Computed values

| compound | symmetry | system | theory | surface energy [J/m^2] |
|---|---|---|---|---|
| Fe2TmO4 (10-14) | No. 166 | top layer O, then FeO | DFT (r2SCAN) | 1.13 |